Computed values

When CrTaSe4 in P2/m is calculated with r²SCAN+rVV10, the shear modulus is 18.9 GPa, the Young's modulus is 47.7 GPa, the Poisson ratio is 0.27, the density is 6.71 g/cm³, the hydrostatic bulk modulus is 29.9 GPa and the universal anisotropy index is 5.2.